DFT results

[r2SCAN] Ag0.633Cu0.367AlO2 [R-3m], random alloy: mixing energy per atom (ΔE_mix) = 12.4 meV/atom, mixing enthalpy interaction parameter = 0.213 eV per shared site, ρ = 5.90 g/cm^3, relative volume of mixing ΔV_mix/V_Vegard = -0.1 %
[r²SCAN+rVV10] MgSe0.889S0.111 [F-43m], random alloy: mixing energy per atom (ΔE_mix) = 2.1 meV/atom, mixing enthalpy interaction parameter = 0.042 eV per shared site, ρ = 3.18 g/cm^3, relative volume of mixing ΔV_mix/V_Vegard = 0.0 %
[r2SCAN] MgGe0.25Ti0.75O3 [R-3], random substitutional alloy: mixing energy per atom (ΔE_mix) = 11.4 meV/atom, mixing enthalpy interaction parameter = 0.304 eV per shared site, ρ = 4.15 g/cm^3, relative volume of mixing ΔV_mix/V_Vegard = 0.1 %
[r2SCAN] Ba0.35Ca0.65WO4 [C2/c], random alloy: mixing energy per atom (ΔE_mix) = 23.1 meV/atom, mixing enthalpy interaction parameter = 0.609 eV per shared site, ρ = 6.23 g/cm^3, relative volume of mixing ΔV_mix/V_Vegard = 0.3 %
[r2SCAN] MgMo0.75W0.25O4 [P2/c], random substitutional alloy: mixing energy per atom (ΔE_mix) = -0.1 meV/atom, mixing enthalpy interaction parameter = -0.003 eV per shared site, ρ = 5.24 g/cm^3, relative volume of mixing ΔV_mix/V_Vegard = 0.0 %
[r2SCAN] Rh0.25Pd0.75Te [P6_3/mmc], random substitutional alloy: mixing energy per atom (ΔE_mix) = -1.6 meV/atom, mixing enthalpy interaction parameter = -0.017 eV per shared site, ρ = 9.08 g/cm^3, relative volume of mixing ΔV_mix/V_Vegard = 0.2 %
[r2SCAN] Ta0.75Cr0.25B2 [P6/mmm], random substitutional alloy: mixing energy per atom (ΔE_mix) = -9.8 meV/atom, mixing enthalpy interaction parameter = -0.157 eV per shared site, ρ = 10.57 g/cm^3, relative volume of mixing ΔV_mix/V_Vegard = 1.6 %
[r2SCAN] ZnGe0.375Sn0.625P2 [I-42d], random substitutional alloy: mixing energy per atom (ΔE_mix) = 9.6 meV/atom, mixing enthalpy interaction parameter = 0.164 eV per shared site, ρ = 4.40 g/cm^3, relative volume of mixing ΔV_mix/V_Vegard = 0.1 %
[r2SCAN] Bi0.5Y0.5F3 [Pnma], random substitutional alloy: mixing energy per atom (ΔE_mix) = 6.8 meV/atom, mixing enthalpy interaction parameter = 0.109 eV per shared site, ρ = 6.73 g/cm^3, relative volume of mixing ΔV_mix/V_Vegard = -0.1 %
[r2SCAN] Zn0.5Cd0.5TiO3 [R-3], random alloy: mixing energy per atom (ΔE_mix) = 14.5 meV/atom, mixing enthalpy interaction parameter = 0.291 eV per shared site, ρ = 5.55 g/cm^3, relative volume of mixing ΔV_mix/V_Vegard = 0.2 %
[r2SCAN] Ba0.75Sr0.25WO4 [I4_1/a], random substitutional alloy: mixing energy per atom (ΔE_mix) = 5.0 meV/atom, mixing enthalpy interaction parameter = 0.161 eV per shared site, ρ = 6.34 g/cm^3, relative volume of mixing ΔV_mix/V_Vegard = 0.1 %
[r2SCAN] Cu2Cd0.875Zn0.125GeS4 [Pmn2_1], random substitutional alloy: mixing energy per atom (ΔE_mix) = 1.5 meV/atom, mixing enthalpy interaction parameter = 0.110 eV per shared site, ρ = 4.59 g/cm^3, relative volume of mixing ΔV_mix/V_Vegard = 0.0 %